Calculated properties

At the revPBE level, InSn (P63/mmc) (remark: doubtful: it includes the strain energy of another functional's geometry) shows a ΔE (vs. C2/m phase) of 83.75 meV/atom.